Computed values

Calculations on LaAc$_{4}$N$_{5}$ in I4, tetragonal with hybrid DFT (HSE06) yield a calculated smallest valence-to-conduction band separation at the same k-point of 1.09 eV, a calculated band gap including spin-orbit coupling of 0.71 eV and a calculated E$_{g}$^dir (with SOC) of 0.83 eV.

Calculations on ThCu$_{2}$Ge$_{2}$ in I4/mmm, tetragonal with DFT (r2SCAN) yield a minimum Cu–Ge interatomic distance of 2.44 Å and a minimum Th–Ge interatomic distance of 3.21 Å.